DFT results

FeNb2S6 in Cm, [010] axis strained by +1.6%, remaining dimensions unchanged by DSH => theoretical energy band gap 1.8 eV
Ti3Co4 in I4/mmm by PBEsol+SOC => theoretical energy band gap 0.0 eV
zinc-blende SiGe in F-43m by HSE06 hybrid DFT => theoretical energy band gap 1.1 eV [expt.: Si0.5Ge0.5 (alloy, amorphous): optical gap 1.45 eV (film, hydrogenated a-Si,Ge:H, about 50 at.% Ge, glow discharge, Tauc plot)]
Ba2Zn2Se3S in C2/m by PBEsol+D3(BJ) => theoretical energy band gap 1.8 eV
SbNi2GaO6 in R3 by CAM-B3LYP => theoretical energy band gap 6.4 eV
Cd4Mg3S2Se5 in R3m by HSE06 hybrid DFT => theoretical energy band gap 0.9 eV
CuAlSiTe4 in I-4, ε_biax = -3% in the (001) plane by HSE06 hybrid DFT => theoretical energy band gap 1.6 eV
TaW4 in I4/m by MS-B86bl => theoretical energy band gap 0.0 eV
wurtzite MgSe in P63mc, -2.25% uniaxial strain along [11-20] by GLLB-SC => theoretical energy band gap 5.0 eV [expt.: unstrained MgSe (zincblende, F-43m): band gap 4.0 eV]
SrFeCr2O8 in P-3m1, ε_[11-20] = -1%, uniaxial by PBEsol+SOC => theoretical energy band gap 0.0 eV
MgZnGeSiAs4 in I-4, ε_[110] = +2.4%, uniaxial by PBEsol+D3(BJ) => theoretical energy band gap 0.8 eV
Ba3CaHf2S8 in P-3m1 by HSE06 hybrid DFT => theoretical energy band gap 3.2 eV
ZrCr3Al2C2 in P3m1 by DFT-LDA => theoretical energy band gap 0.0 eV
C5H10N2O7P2 in P-1, at p = 4 GPa by r2SCAN0 => theoretical energy band gap 7.2 eV
Fe2MnPd in Fm-3m, at p = 5 GPa by HSE06 hybrid DFT => theoretical energy band gap 0.0 eV
Sc5AsO4 in Immm by HSE06 hybrid DFT => theoretical energy band gap 0.0 eV
TaW6Ru in P4/mmm by HSE12s => theoretical energy band gap 0.0 eV
PbMg2Cl6 in P-31m by HSE06 hybrid DFT => theoretical energy band gap 5.2 eV
V2Al in Cmcm by HSEsol => theoretical energy band gap 0.0 eV
Al5Sb3Se3 in Pmm2 by RS-DDH => theoretical energy band gap 1.5 eV
SrCaLa2Ag2Se6 in Pm, cell parameters taken from SrCaLa2Ag2Te6 by HSE06 hybrid DFT => theoretical energy band gap 2.1 eV
K4Li2AlGaP4 in I222 by PBE0 => theoretical energy band gap 3.2 eV
Zn3HgSe4 in Pmm2 by HSE06 hybrid DFT => theoretical energy band gap 1.6 eV
C10H12P2O4 in P-1 by HSE06+D3(BJ) => theoretical energy band gap 4.9 eV